Within PBEsol on r2SCAN geometries, Pt interstitial in a-Al<sub>2</sub>O<sub>3</sub> (total charge 0, sample mean over the set of cells) (remark: not checked against measurements; a learned potential made the glass) is found to have an energy barrier to migrate 10 Å from the most stable site of 3.07 eV.
Within r2SCAN+rVV10 on r2SCAN geometries, one Ni interstitial in carbon-doped oxide (SiCOH) with a methyl-to-Si ratio of 1/3 (total charge +1, sample mean over the set of cells) (remark: not checked against measurements; the glass is a bond-switching model; an electronic state is unsure; a saddle is unconfirmed; a lower path may be missing) is found to have an energy barrier to migrate 10 Å from the most stable site of 0.88 eV.